Computed values

wolframite TaInO₄ | MPB, on r2SCAN with the gap of HSE06 | minimum pitch between two waveguides at 633 nm 1011 nm
LiSnBr3 (space group R3c) | MPB, on r2SCAN with the gap of HSE06 | minimum pitch between two waveguides at 633 nm 983 nm
TaLuO₄ (space group P2/c, #13) | MPB, on r2SCAN with the gap of HSE06 | minimum pitch between two waveguides at 633 nm 1027 nm
Sn₇Ti₃O₂₀ (space group Cmmm, #65), gap: own, wavelength: 633, height: 127 | MPB, on r2SCAN | minimum pitch between two waveguides at 633 nm 815 nm